According to scalar-relativistic CCSD(T), an isolated system of one neutral vanadium atom and one neutral lead atom (lowest state found, head-on (180° c.m. scattering), c.m. energies) (remark: not checked against measurements) has a distance of closest approach r$_{0}$ at E = 300 eV of 0.895 angstrom, a distance of closest approach r$_{0}$ at E = 1000 eV of 0.655 angstrom and a distance of closest approach r$_{0}$ at E = 3000 eV of 0.4686 angstrom.